Relaxed structures from a DFT study of W on Si's site near the interface of SiO2 on Si3N4

They can include metastable forms and reference structures, such as a clean host or a free molecule. Learned potentials proposed many of the starting structures, and made any amorphous part.

A periodic cell (H11N81O75Si96W, charge -1, net moment 1 μB), relaxed in r2SCAN:
264
Lattice="11.3 0 0 0 11.3 0 0.0291 0.0511 25.4063" pbc="T T T"
O 8.394 8.857 -0.001
O 6.264 10.13 0.123
Si 1.071 7.892 0.339
Si 6.854 8.619 0.26
O 10.499 10.607 0.303
O 8.933 5.988 0.371
Si 3.172 9.741 0.36
Si 9.615 2.249 0.604
N 10.682 7.907 0.561
O 11.142 2.82 0.682
O 4.961 5.892 0.779
N 4.133 8.359 0.859
Si 1.169 1.867 0.958
N 1.652 9.361 1.011
Si 3.508 3.773 1.074
Si 6.114 4.802 1.082
N 3.781 11.172 1.076
N 8.349 3.148 1.273
Si 1.364 5.82 1.295
Si 5.507 10.94 1.263
O 2.572 2.49 1.418
Si 9.94 6.656 1.464
N 6.274 1.071 1.578
N 5.073 3.52 1.685
N 9.25 0.906 1.781
N 6.588 7.967 1.845
Si 10.587 11.164 1.869
Si 7.777 1.643 2.04
N 2.659 4.939 2.021
N 11.111 5.5 1.973
N 0.656 0.906 2.229
N 7.093 5.291 2.429
Si 5.008 8.457 2.399
Si 5.517 2.19 2.693
Si 1.247 9.319 2.716
Si 8.06 3.923 2.79
N 5.215 10.103 2.791
N 9.1 7.116 2.945
N 10.902 9.904 2.921
Si 3.766 11.075 2.877
Si 7.355 6.929 2.971
H 10.239 9.152 3.053
N 1.316 7.788 3.282
N 7.079 2.58 3.377
Si 10.995 4.654 3.455
H 3.39 7.277 3.529
N 2.396 10.326 3.543
N 4.307 1.314 3.601
N 0.921 3.474 3.622
Si 2.418 4.35 3.639
N 9.501 3.869 3.739
N 4.352 7.555 3.703
Si 0.713 1.759 3.811
H 9.718 1.89 4.073
N 10.478 1.368 4.477
N 2.415 5.727 4.598
Si 9.647 6.708 4.558
N 6.774 7.376 4.585
N 11.14 5.965 4.668
Si 1.299 6.974 4.696
N 3.458 3.593 4.827
N 1.945 1.229 4.93
Si 3.517 1.939 5.053
N 8.406 5.546 5.132
Si 1.9 10.795 5.123
H 7.405 2.459 5.199
Si 5.185 7.237 5.16
Si 9.026 4.019 5.45
N 0.331 10.457 5.675
Si 10.284 0.343 5.772
Si 3.265 5.012 5.846
Si 7.747 6.842 5.918
N 9.232 7.775 5.857
N 8.06 2.7 5.952
N 4.82 5.693 6.018
N 1.859 7.67 6.246
H 10.861 4.972 6.346
N 3.051 10.162 6.262
N 8.92 10.695 6.261
H 5.539 10.721 6.363
N 4.165 1.583 6.646
N 5.038 8.303 6.568
N 10.17 4.293 6.652
Si 3.322 8.532 6.818
Si 9.278 9.089 6.884
Si 4.274 11.167 6.937
N 10.713 0.863 7.33
N 2.266 5.142 7.308
Si 5.753 5.284 7.418
N 6.969 6.564 7.399
Si 0.342 10.65 7.378
Si 7.462 2.501 7.541
N 6.055 3.558 7.632
Si 1.842 6.767 7.736
N 7.677 9.178 7.736
Si 7.976 10.908 7.733
Si 6.307 8.15 7.845
N 6.793 0.879 7.91
N 10.75 9.289 7.944
N 1.623 0.216 8.146
Si 4.669 2.564 8.068
Si 10.246 3.801 8.242
N 0.579 3.162 8.279
Si 0.528 1.501 8.41
N 3.168 7.669 8.354
N 8.916 2.725 8.507
Si 1.962 4.063 8.597
N 4.221 10.867 8.673
N 3.258 3.078 8.876
N 4.889 5.53 8.859
N 0.58 6.94 8.933
Si 5.665 0.383 9.229
N 8.871 11.17 9.181
Si 0.24 8.595 9.281
Si 2.599 10.967 9.418
Si 4.302 7.007 9.457
N 5.62 8.145 9.472
Si 9.41 1.465 9.573
N 10.221 4.853 9.6
H 5.29 4.971 9.605
N 5.105 1.875 9.702
N 1.699 9.543 9.856
N 11.091 1.267 9.974
N 1.727 4.843 10.138
H 9.379 4.816 10.155
Si 0.254 5.737 10.198
N 6.464 10.659 10.303
Si 3.568 2.291 10.408
N 2.423 0.981 10.67
Si 8.054 11.192 10.673
Si 5.886 9.136 10.842
N 10.908 8.677 10.88
N 8.447 1.591 10.973
H 8.805 7.032 11.037
N 3.885 6.478 11.058
Si 2.928 5.016 11.344
Si 0.659 0.854 11.371
Si 1.182 9.202 11.453
N 3.653 3.462 11.714
N 11.177 6.245 11.842
Si 9.983 7.53 11.758
O 7.079 8.747 11.918
N 4.502 9.152 11.93
N 8.726 10.772 12.23
Si 3.779 7.627 12.332
N 0.963 10.662 12.277
N 2.047 8.006 12.398
Si 9.087 1.191 12.486
N 10.804 1.588 12.597
O 2.224 5.397 12.776
Si 1.159 6.609 12.943
O 5.579 4.712 12.976
Si 7.473 9.939 12.997
N 6.116 11.057 13.039
Si 4.479 3.516 13.273
N 9.626 8.143 13.317
Si 4.654 10.221 13.325
H 10.201 8.954 13.526
O 3.309 11.098 13.505
O 8.007 1.692 13.625
O 5.353 2.217 13.633
N 4.663 7.046 13.783
Si 1.751 10.723 13.783
Si 6.002 5.939 13.945
O 7.458 6.729 13.924
Si 6.504 1.153 13.952
Si 0.09 1.814 14.164
O 0.984 3.137 14.394
O 0.868 6.879 14.532
Si 8.434 7.925 14.525
O 1.055 0.595 14.601
O 3.504 3.721 14.599
N 7.611 9.436 14.643
O 1.546 9.418 14.686
N 4.895 9.545 14.925
O 10.139 1.729 15.161
Si 4.55 7.919 15.275
O 6.181 5.141 15.361
O 6.437 0.533 15.471
Si 2.184 3.323 15.493
Si 1.557 8.019 15.486
Si 6.348 10.192 15.633
O 3.081 7.637 15.867
O 9.154 7.761 15.96
O 2.426 1.903 16.291
O 5.672 7.394 16.359
O 1.585 4.403 16.581
Si 6.379 5.963 16.739
Si 10.185 1.928 16.755
O 10.644 5.915 16.946
O 0.857 8.259 16.915
O 10.426 3.463 17.061
O 6.299 9.955 17.247
O 8.744 1.486 17.278
O 7.893 6.07 17.307
Si 9.353 6.812 17.257
Si 1.699 0.933 17.413
O 0.098 1.087 17.4
Si 0.181 4.62 17.448
O 1.943 10.61 17.453
O 5.553 5.153 17.83
Si 1.261 9.282 18.123
O 4.747 2.76 18.3
O 4.43 0.1 18.649
Si 5.902 10.732 18.619
Si 8 1.77 18.668
O 7.316 3.243 18.7
O 9.618 7.553 18.681
O 6.844 0.698 18.834
O 2.343 1.527 18.775
Si 5.824 3.882 18.771
O 11.135 9.693 18.792
O 0.353 4.627 19.015
Si 3.926 1.586 19.066
O 2.236 8.526 19.206
Si 9.998 8.845 19.585
O 9.066 1.474 19.836
O 8.591 9.603 19.83
O 6.05 9.789 19.935
O 5.636 4.518 20.242
O 3.756 6.466 20.308
O 1.142 6.465 20.392
Si 2.424 7.435 20.431
O 1.98 3.674 20.524
O 4.11 2.024 20.619
Si 0.777 4.843 20.626
Si 7.367 9.79 20.893
O 10.606 8.693 21.09
Si 4.766 5.519 21.156
O 10.605 4.348 21.301
Si 8.961 0.92 21.356
Si 3.154 3.054 21.41
O 7.653 11.252 21.583
O 10.245 11.299 21.705
O 2.682 8.242 21.829
O 7.218 8.615 21.997
O 3.952 4.373 22.069
O 5.712 6.429 22.069
O 8.933 2.307 22.194
Si 10.812 9.868 22.214
O 1.397 5.168 22.367
Si 10.027 3.474 22.538
O 1.076 10.12 22.532
O 2.606 2.097 22.599
Si 6.765 7.334 22.912
O 11.282 2.589 23.084
Si 2.119 9.027 23.129
O 8.06 6.422 23.262
O 10.07 9.339 23.534
Si 1.448 2.422 23.653
O 9.358 4.299 23.77
W 2.426 5.079 23.836
O 3.602 6.589 24.09
O 1.315 8.012 24.108
O 3.201 9.758 24.107
N 6.09 7.759 24.426
Si 8.325 5.348 24.465
H 9.365 1.79 24.673
O 1.503 1.357 24.854
O 3.628 3.961 24.86
O 6.906 4.746 25.019
N 1.24 5.249 25.085
Si 9.958 9.25 25.141
Si 4.66 7.171 25.185

A periodic cell (H11N81O75Si96W, charge -3, net moment 1 μB), relaxed in r2SCAN:
264
Lattice="11.3 0 0 0 11.3 0 0.0291 0.0511 25.4063" pbc="T T T"
O 8.408 8.853 0.006
O 6.286 10.13 0.112
Si 1.093 7.884 0.342
Si 6.863 8.61 0.252
Si 3.19 9.741 0.348
O 10.512 10.607 0.293
O 8.949 5.993 0.374
Si 9.644 2.264 0.608
N 10.701 7.911 0.57
O 11.155 2.846 0.718
O 5.002 5.936 0.831
N 4.156 8.361 0.839
Si 1.203 1.893 0.928
N 1.673 9.359 1.008
Si 3.526 3.786 1.077
Si 6.122 4.816 1.1
N 3.803 11.174 1.06
N 8.368 3.153 1.274
Si 1.369 5.805 1.272
Si 5.527 10.942 1.251
O 2.593 2.506 1.461
Si 9.958 6.66 1.469
N 6.294 1.076 1.568
N 5.09 3.536 1.713
N 9.27 0.911 1.779
N 6.613 7.978 1.848
Si 10.614 11.179 1.853
Si 7.798 1.647 2.032
N 2.67 4.956 2.021
N 11.125 5.513 1.99
N 0.68 0.921 2.205
N 7.119 5.295 2.443
Si 5.022 8.456 2.38
Si 5.539 2.195 2.689
Si 1.264 9.332 2.711
Si 8.081 3.924 2.793
N 5.231 10.104 2.778
N 10.922 9.925 2.913
Si 3.786 11.083 2.86
Si 7.376 6.938 2.972
N 9.12 7.122 2.952
H 10.26 9.173 3.05
N 1.314 7.813 3.3
N 7.104 2.575 3.377
Si 11.015 4.66 3.462
H 3.428 7.246 3.527
N 2.416 10.34 3.528
N 4.334 1.313 3.593
N 0.939 3.484 3.631
Si 2.434 4.363 3.63
N 9.521 3.875 3.743
N 4.377 7.562 3.699
Si 0.738 1.765 3.791
H 9.743 1.883 4.081
N 10.511 1.371 4.481
N 2.438 5.74 4.594
Si 9.671 6.711 4.562
N 6.801 7.384 4.589
N 11.162 5.968 4.679
Si 1.318 6.985 4.699
N 3.48 3.605 4.815
N 1.971 1.239 4.914
Si 3.541 1.949 5.037
N 8.431 5.549 5.147
Si 1.928 10.806 5.111
H 7.446 2.447 5.205
Si 5.212 7.249 5.158
Si 9.055 4.02 5.453
N 0.365 10.467 5.674
Si 10.326 0.357 5.789
Si 3.289 5.02 5.838
Si 7.773 6.852 5.922
N 9.258 7.781 5.857
N 8.107 2.69 5.952
N 4.845 5.704 6.014
N 1.883 7.679 6.246
N 3.087 10.166 6.232
H 5.586 10.751 6.23
N 8.965 10.696 6.268
H 10.893 4.964 6.352
N 4.208 1.589 6.616
N 5.066 8.317 6.565
N 10.204 4.282 6.651
Si 3.347 8.543 6.814
Si 9.318 9.092 6.888
Si 4.34 11.163 6.873
N 2.288 5.145 7.296
N 10.751 0.858 7.354
Si 5.786 5.288 7.411
N 6.992 6.577 7.4
Si 0.381 10.652 7.38
Si 7.509 2.494 7.544
N 6.102 3.566 7.605
Si 1.865 6.768 7.73
N 7.711 9.182 7.74
Si 8.033 10.911 7.745
Si 6.331 8.165 7.849
N 6.842 0.867 7.879
N 10.788 9.285 7.936
Si 4.71 2.573 8.037
N 1.659 0.203 8.145
Si 10.289 3.773 8.238
N 0.624 3.143 8.259
N 3.196 7.664 8.342
Si 0.561 1.482 8.467
N 8.956 2.707 8.519
Si 1.995 4.054 8.582
N 4.297 10.828 8.588
N 3.312 3.098 8.856
N 4.923 5.532 8.853
N 0.599 6.943 8.92
Si 5.698 0.373 9.182
N 8.906 11.165 9.207
Si 0.283 8.605 9.281
Si 2.674 10.948 9.391
Si 4.322 7.002 9.451
N 5.633 8.145 9.473
Si 9.452 1.464 9.629
N 5.176 1.883 9.64
N 10.243 4.853 9.576
H 5.295 4.952 9.595
N 1.741 9.529 9.847
N 11.131 1.306 10.032
N 1.743 4.849 10.112
H 9.432 4.748 10.167
Si 0.269 5.74 10.175
N 6.46 10.656 10.293
Si 3.635 2.254 10.37
N 2.619 0.897 10.591
Si 8.044 11.191 10.675
Si 5.859 9.148 10.841
N 10.921 8.704 10.867
N 8.401 1.588 10.972
N 3.889 6.479 11.047
H 8.814 7.067 10.99
Si 2.935 5.004 11.322
Si 1.181 9.273 11.448
Si 0.741 1.08 11.515
N 3.67 3.457 11.678
Si 9.989 7.554 11.726
N 11.172 6.256 11.813
O 7.025 8.737 11.936
N 4.464 9.162 11.925
Si 3.752 7.63 12.317
N 0.954 10.72 12.274
N 8.648 10.776 12.252
N 2.032 8.024 12.392
Si 8.976 1.202 12.522
N 10.612 1.605 12.676
O 2.217 5.405 12.746
Si 1.151 6.621 12.916
O 5.546 4.683 13
Si 7.402 9.942 13.003
N 6.043 11.052 13.053
Si 4.413 3.506 13.271
N 9.601 8.147 13.292
Si 4.584 10.221 13.335
H 10.149 8.981 13.491
O 7.878 1.714 13.641
O 3.261 11.109 13.575
O 5.239 2.193 13.683
N 4.643 7.037 13.773
Si 1.683 10.76 13.795
Si 5.974 5.926 13.943
O 7.436 6.711 13.915
Si 6.404 1.143 13.978
Si 11.28 1.819 14.182
O 0.88 3.142 14.44
O 0.839 6.877 14.508
Si 8.409 7.919 14.499
O 0.942 0.589 14.643
O 3.417 3.736 14.584
N 7.564 9.42 14.644
O 1.488 9.428 14.684
N 4.85 9.527 14.932
O 10.058 1.748 15.228
Si 4.51 7.902 15.265
O 6.154 5.141 15.368
O 6.367 0.51 15.493
Si 2.111 3.315 15.491
Si 1.515 8.024 15.464
Si 6.301 10.168 15.642
O 3.036 7.623 15.844
O 9.136 7.746 15.934
O 2.389 1.892 16.277
O 5.622 7.386 16.367
O 1.536 4.378 16.612
Si 6.344 5.964 16.744
Si 10.143 1.919 16.81
O 10.604 5.894 16.941
O 0.832 8.247 16.909
O 10.365 3.449 17.159
Si 9.326 6.811 17.242
O 8.71 1.445 17.331
O 7.859 6.085 17.306
O 6.276 9.938 17.261
Si 1.67 0.925 17.404
O 0.07 1.079 17.434
O 1.918 10.601 17.442
Si 0.139 4.609 17.486
O 5.531 5.149 17.838
Si 1.252 9.267 18.117
O 4.733 2.746 18.26
O 4.404 0.087 18.641
Si 5.874 10.718 18.632
Si 7.964 1.758 18.71
O 7.285 3.233 18.716
O 9.594 7.559 18.661
O 2.326 1.522 18.759
Si 5.791 3.87 18.776
O 11.13 9.677 18.799
O 6.804 0.689 18.873
Si 3.909 1.584 19.048
O 0.318 4.653 19.046
O 2.247 8.524 19.19
Si 9.981 8.838 19.583
O 8.571 9.599 19.82
O 9.028 1.471 19.876
O 6.029 9.773 19.946
O 5.6 4.498 20.244
O 3.742 6.449 20.325
O 1.122 6.492 20.36
Si 2.419 7.433 20.428
O 1.957 3.687 20.534
O 4.113 2.044 20.581
Si 0.759 4.862 20.665
Si 7.354 9.77 20.898
O 10.575 8.677 21.09
Si 4.731 5.483 21.184
O 10.579 4.332 21.318
Si 8.943 0.908 21.395
Si 3.109 3.006 21.419
O 7.638 11.224 21.606
O 10.225 11.273 21.704
O 2.692 8.251 21.815
O 7.216 8.577 21.981
O 3.918 4.334 22.077
O 5.716 6.389 22.068
O 8.918 2.286 22.237
Si 10.806 9.851 22.215
O 1.339 5.244 22.341
O 2.548 1.959 22.506
O 1.07 10.094 22.515
Si 10.053 3.435 22.57
Si 6.763 7.301 22.912
O 11.291 2.547 23.086
Si 2.126 9.019 23.125
O 8.067 6.397 23.261
O 10.07 9.32 23.537
Si 1.524 2.567 23.627
O 9.364 4.276 23.795
W 2.333 5 23.828
O 3.629 6.543 24.084
O 1.321 8.017 24.111
O 3.207 9.761 24.095
N 6.104 7.747 24.422
Si 8.338 5.335 24.476
H 9.396 1.791 24.684
O 1.546 1.441 24.831
O 3.674 4.028 24.903
O 6.915 4.749 25.038
N 1.171 5.234 25.087
Si 9.972 9.245 25.146
Si 4.655 7.142 25.162

A periodic cell (H11N81O75Si96W, charge +2), relaxed in r2SCAN:
264
Lattice="11.3 0 0 0 11.3 0 0.0291 0.0511 25.4063" pbc="T T T"
O 6.309 10.154 0.131
O 8.497 8.966 0.165
O 9.042 5.899 0.34
N 1.812 6.484 0.313
Si 6.956 8.674 0.295
Si 3.241 9.742 0.286
O 10.609 10.626 0.293
N 10.748 7.873 0.43
Si 9.627 2.223 0.618
O 11.083 2.921 0.839
O 5.044 5.948 0.77
N 4.223 8.393 0.83
N 1.701 9.275 0.852
Si 1.126 1.958 0.958
Si 6.162 4.805 1.044
N 3.784 11.161 1.064
N 8.319 3.083 1.238
Si 3.509 3.861 1.183
Si 5.515 10.934 1.263
O 2.553 2.574 1.36
Si 10.04 6.609 1.397
N 6.27 1.063 1.573
N 5.101 3.526 1.647
N 9.276 0.854 1.806
N 6.658 7.993 1.869
Si 10.656 11.135 1.867
Si 7.783 1.589 2.038
N 11.256 5.51 1.963
Si 1.578 6.13 1.954
N 0.701 0.903 2.208
N 2.767 4.947 2.263
N 7.146 5.278 2.401
Si 5.063 8.455 2.403
Si 1.329 9.196 2.561
Si 5.522 2.185 2.675
Si 8.067 3.88 2.74
N 11.005 9.771 2.832
N 5.222 10.099 2.799
Si 7.428 6.912 2.943
N 9.185 7.067 2.915
H 10.284 9.065 2.938
Si 3.761 11.047 2.861
N 1.523 7.543 3.047
N 7.09 2.56 3.37
Si 11.027 4.617 3.415
H 3.678 6.909 3.489
N 2.4 10.193 3.49
N 4.288 1.311 3.576
N 0.936 3.43 3.683
N 9.517 3.868 3.687
N 4.46 7.507 3.711
Si 0.737 1.705 3.813
Si 2.451 4.243 3.8
H 9.712 1.636 3.906
N 10.492 1.311 4.451
N 11.219 5.984 4.623
Si 9.723 6.724 4.555
N 6.893 7.249 4.607
N 2.483 5.674 4.677
Si 1.399 6.918 4.704
N 1.973 1.143 4.897
N 3.468 3.525 4.971
Si 3.543 1.863 5.093
Si 1.913 10.712 5.089
H 7.41 2.409 5.191
Si 5.283 7.171 5.182
N 8.567 5.513 5.255
Si 9.076 3.9 5.394
N 0.348 10.395 5.658
Si 10.303 0.298 5.764
N 8.071 2.654 5.939
Si 3.328 4.982 5.944
N 9.307 7.774 5.861
N 4.89 5.651 6.036
Si 7.848 6.825 5.991
N 1.889 7.695 6.186
N 3.102 10.137 6.218
H 10.969 4.87 6.285
N 8.938 10.676 6.264
H 5.575 10.665 6.411
N 5.111 8.263 6.55
N 10.252 4.214 6.591
N 4.197 1.528 6.664
Si 3.39 8.52 6.783
Si 9.328 9.091 6.908
Si 4.305 11.126 6.963
N 10.764 0.859 7.283
N 2.275 5.165 7.337
N 7.029 6.538 7.436
Si 0.388 10.639 7.366
Si 7.469 2.468 7.544
Si 5.807 5.255 7.459
N 6.076 3.53 7.638
Si 1.843 6.8 7.726
N 7.728 9.151 7.75
Si 8.001 10.894 7.753
N 6.81 0.858 7.915
Si 6.358 8.131 7.884
N 10.785 9.296 7.948
N 1.651 0.213 8.142
Si 4.679 2.54 8.082
N 0.572 3.177 8.246
Si 10.24 3.805 8.254
N 3.194 7.68 8.305
Si 0.541 1.491 8.4
N 8.93 2.721 8.49
Si 1.973 4.078 8.62
N 4.23 10.837 8.688
N 3.259 3.075 8.864
N 4.905 5.529 8.864
N 0.6 6.961 8.924
Si 5.673 0.364 9.243
N 8.901 11.18 9.189
Si 0.255 8.614 9.307
Si 2.609 10.966 9.441
N 10.207 4.901 9.549
Si 4.308 7.011 9.456
N 5.631 8.141 9.476
Si 9.409 1.481 9.602
H 5.27 4.972 9.631
N 5.101 1.858 9.699
N 1.708 9.546 9.869
N 11.105 1.308 9.963
N 1.705 4.828 10.149
H 9.35 4.907 10.085
Si 0.251 5.759 10.194
N 6.486 10.639 10.291
Si 3.573 2.297 10.421
N 2.421 0.995 10.667
Si 8.067 11.178 10.687
N 10.905 8.691 10.888
Si 5.875 9.138 10.864
N 8.442 1.587 10.988
N 3.855 6.497 11.04
H 8.792 7.058 11.024
Si 0.654 0.875 11.387
Si 2.922 5.021 11.357
Si 1.177 9.218 11.475
N 3.672 3.48 11.707
N 11.161 6.256 11.823
Si 9.961 7.548 11.767
O 7.053 8.74 11.939
N 4.468 9.178 11.915
N 8.712 10.762 12.242
Si 3.762 7.643 12.334
N 0.947 10.687 12.275
N 2.03 8.011 12.401
Si 9.082 1.18 12.508
N 10.786 1.613 12.601
O 2.213 5.405 12.776
Si 1.141 6.612 12.936
O 5.6 4.743 12.963
Si 7.443 9.94 13.018
N 6.092 11.065 13.034
Si 4.525 3.535 13.267
N 9.597 8.153 13.325
Si 4.608 10.254 13.322
H 10.188 8.949 13.549
O 3.259 11.14 13.52
O 5.402 2.236 13.585
O 8.041 1.644 13.685
N 4.636 7.057 13.776
Si 1.698 10.76 13.808
Si 6.506 1.148 13.965
Si 5.983 5.957 13.964
O 7.437 6.738 13.952
Si 0.109 1.902 14.151
O 1.186 3.096 14.205
O 0.82 6.881 14.512
Si 8.404 7.939 14.542
O 0.909 0.575 14.632
O 3.596 3.734 14.624
O 1.509 9.429 14.673
N 7.564 9.444 14.665
N 4.837 9.554 14.904
O 10.251 2.194 15.219
Si 4.497 7.93 15.269
Si 2.243 3.295 15.434
O 6.12 5.161 15.387
O 6.387 0.536 15.479
Si 1.509 8.025 15.458
Si 6.274 10.196 15.642
O 3.025 7.64 15.855
O 9.135 7.784 15.973
O 2.4 1.878 16.268
O 5.607 7.414 16.367
O 1.546 4.384 16.471
Si 10.228 2.01 16.819
O 10.505 5.787 16.824
Si 6.311 5.987 16.764
O 0.773 8.25 16.871
O 8.715 1.631 17.175
Si 9.307 6.789 17.232
O 0.051 0.95 17.281
O 7.829 6.106 17.323
O 6.125 9.968 17.25
Si 1.661 0.899 17.39
Si 0.223 4.677 17.404
O 1.953 10.575 17.504
O 10.619 3.364 17.581
O 5.507 5.194 17.891
Si 1.185 9.251 18.089
O 4.658 2.807 18.365
Si 7.948 1.798 18.576
Si 5.803 10.775 18.622
O 6.814 0.701 18.714
O 7.246 3.258 18.726
O 9.673 7.491 18.666
O 4.354 0.178 18.798
O 2.231 1.581 18.758
Si 5.761 3.909 18.817
O 11.077 9.709 18.753
O 0.6 5.14 18.905
Si 3.801 1.665 19.136
O 2.043 8.348 19.176
Si 9.961 8.836 19.538
O 9.046 1.438 19.708
O 8.542 9.568 19.761
O 5.997 9.809 19.92
O 5.557 4.5 20.317
O 3.795 6.536 20.275
Si 0.683 4.964 20.498
Si 2.457 7.453 20.467
O 3.909 2.173 20.682
O 1.772 3.793 20.764
Si 7.336 9.807 20.829
O 1.286 6.413 21.002
O 10.58 8.727 21.058
Si 8.892 0.953 21.241
Si 4.761 5.594 21.185
O 10.602 4.513 21.285
Si 3.058 3.224 21.544
O 7.598 11.284 21.493
O 2.851 8.475 21.679
O 10.161 11.334 21.666
O 8.802 2.398 21.998
O 7.272 8.654 21.974
O 3.789 4.609 22.142
O 5.784 6.471 22.06
Si 10.78 9.929 22.148
Si 9.958 3.471 22.395
O 1.056 10.23 22.447
O 2.585 2.349 22.805
O 11.15 2.439 22.795
Si 6.864 7.367 22.875
Si 2.184 9.191 22.941
O 8.151 6.434 23.231
O 10.102 9.388 23.519
Si 1.215 2.6 23.584
O 9.373 4.253 23.705
O 1.36 8.001 23.76
O 1.199 4.268 23.853
O 3.878 6.788 23.936
O 3.214 9.807 24.043
W 2.462 5.594 24.189
Si 8.379 5.329 24.408
N 6.284 7.798 24.442
H 9.498 1.747 24.674
O 1.3 1.562 24.818
O 3.522 4.318 25
O 6.952 4.764 24.987
Si 10.008 9.307 25.117
Si 4.851 7.25 25.169
Si 1.083 8.021 25.374
